Computed values

Fe₂Co₃MnNi₂ (No. 65) | DFT (PBEsol) (remark: not the ground state) | density of electronic states g(E) within roughly 0.2 eV on either side of the Fermi level: 1.325 states/eV per atom | spin polarization near EF: 19.77 % | maximum spin magnetic moment on a single atom: 2.219 μB | E_MAE (easy axis > 0): 0.016 meV atom⁻¹ | Ku: 0.251 MJ/m³ | element-resolved orbital moment for the most magnetic element: 0.045 μB
CrCoPt₂ (No. 123), +4.5% (001) biaxial strain | DFT (PBEsol) (remark: doubtful) | density of electronic states g(E) within roughly 0.2 eV on either side of the Fermi level: 1.179 states/eV per atom | ⟨vF⟩: 2.396 10⁵ m/s | spin polarization near EF: 92.44 % | maximum spin magnetic moment on a single atom: 2.777 μB | energy difference ΔE with respect to the unstrained lattice: 53.77 meV atom⁻¹ | average in-plane stress (tensile positive): 12.45 GPa
LaPtAuGa2 (P4/nmm) | MS-PBEl | density of electronic states g(E) within roughly 0.2 eV on either side of the Fermi level: 0.503 states/eV per atom
NbMo₆ (No. 69) | HSEsol | density of electronic states g(E) within roughly 0.2 eV on either side of the Fermi level: 0.417 states/eV per atom
La₄Ir₃Zn (No. 25), uniaxially strained by +3% along [100] | DFT (PBEsol) | density of electronic states g(E) within roughly 0.2 eV on either side of the Fermi level: 0.651 states/eV per atom | energy difference ΔE with respect to the unstrained lattice: 3.825 meV atom⁻¹ | uniaxial stress (tension positive): 1.700 GPa
Al (Fm-3m), +1.12% shear strain between [001] and [110] | AM05 | density of electronic states g(E) within roughly 0.2 eV on either side of the Fermi level: 0.380 states/eV per atom | ⟨vF⟩: 14.76 10⁵ m/s
MnGaGe (No. 129), +3.6% (001) biaxial strain | LDA+SOC | density of electronic states g(E) within roughly 0.2 eV on either side of the Fermi level: 0.877 states/eV per atom | maximum spin magnetic moment on a single atom: 1.472 μB | maximum on-site orbital magnetic moment (absolute value): 0.025 μB; vs expt.: unstrained MnGaGe (Cu2Sb type, P4/nmm): ordered moment 1.66 μB (for Mn, M(I) site)
PtNiCuAl (Pmmm) | WC | density of electronic states g(E) within roughly 0.2 eV on either side of the Fermi level: 0.263 states/eV per atom | ⟨vF⟩: 4.606 10⁵ m/s
LaAgO₃ (No. 221) | MS-PBEl | density of electronic states g(E) within roughly 0.2 eV on either side of the Fermi level: 0.172 states/eV per atom
WNi₃ (No. 194) | WC | density of electronic states g(E) within roughly 0.2 eV on either side of the Fermi level: 0.957 states/eV per atom
MnPt₂Ni₃ (No. 47) | r2SCAN meta-GGA | density of electronic states g(E) within roughly 0.2 eV on either side of the Fermi level: 0.785 states/eV per atom | spin polarization near EF: -45.35 % | maximum spin magnetic moment on a single atom: 3.661 μB
Ir₅Au (No. 65), +2% (100) biaxial strain | DFT-LDA | density of electronic states g(E) within roughly 0.2 eV on either side of the Fermi level: 1.366 states/eV per atom
LuCu4 (I4/m) | r2SCAN meta-GGA | density of electronic states g(E) within roughly 0.2 eV on either side of the Fermi level: 0.307 states/eV per atom | Voigt–Reuss–Hill shear modulus: 30.72 GPa | isotropic Young's modulus in the Voigt–Reuss–Hill (VRH) scheme: 84.45 GPa | C11: 168.2 GPa | C12: 88.04 GPa | C13: 102.7 GPa
Si₂CGe (No. 26), -0.5% (100) biaxial strain | SCAN | density of electronic states g(E) within roughly 0.2 eV on either side of the Fermi level: 0.060 states/eV per atom
Ni₂Au (No. 164) | r2SCAN+SOC | density of electronic states g(E) within roughly 0.2 eV on either side of the Fermi level: 0.975 states/eV per atom | maximum spin magnetic moment on a single atom: 0.733 μB | maximum on-site orbital magnetic moment (absolute value): 0.052 μB
Co₃Cu₅ (No. 25) | DFT (PBEsol) | density of electronic states g(E) within roughly 0.2 eV on either side of the Fermi level: 0.703 states/eV per atom | spin polarization near EF: -48.52 % | maximum spin magnetic moment on a single atom: 1.651 μB
TaHf2Cr4Mo (Pmmm) | DFT (PBEsol) | density of electronic states g(E) within roughly 0.2 eV on either side of the Fermi level: 1.123 states/eV per atom | Voigt–Reuss–Hill shear modulus: 53.06 GPa | isotropic Young's modulus in the Voigt–Reuss–Hill (VRH) scheme: 145.9 GPa | Hill-averaged Poisson ratio: 0.375 | longitudinal sound speed in the polycrystalline material: 4.734 km/s | polycrystalline shear wave velocity: 2.118 km/s
AsSb (P63mc) | r2SCAN+rVV10 | density of electronic states g(E) within roughly 0.2 eV on either side of the Fermi level: 0.345 states/eV per atom | ⟨vF⟩: 4.407 10⁵ m/s | energy per atom referenced to the C2/m structure: 204.1 meV atom⁻¹
Sc2NbB6 (P6/mmm), +3.6% shear strain between [11-20] and [1-100] | DFT-LDA | density of electronic states g(E) within roughly 0.2 eV on either side of the Fermi level: 0.190 states/eV per atom
Lu5Se4S (I4/mmm) | DFT-LDA | density of electronic states g(E) within roughly 0.2 eV on either side of the Fermi level: 0.404 states/eV per atom
Zr₃TiAs₄ (No. 156), 5 GPa | DFT (PBEsol) | density of electronic states g(E) within roughly 0.2 eV on either side of the Fermi level: 0.314 states/eV per atom
Sr₂AgAuBi₂ (No. 115), uniaxially strained by +2% along [100] | v2-sregTM | density of electronic states g(E) within roughly 0.2 eV on either side of the Fermi level: 0.086 states/eV per atom
Ni3SbI3 (Pm), on the lattice of Zn3SbI3 | LAK | density of electronic states g(E) within roughly 0.2 eV on either side of the Fermi level: 0.571 states/eV per atom | spin polarization near EF: -19.21 % | maximum spin magnetic moment on a single atom: 1.334 μB
Hf₂Mo (No. 12) | HSE12s | density of electronic states g(E) within roughly 0.2 eV on either side of the Fermi level: 0.695 states/eV per atom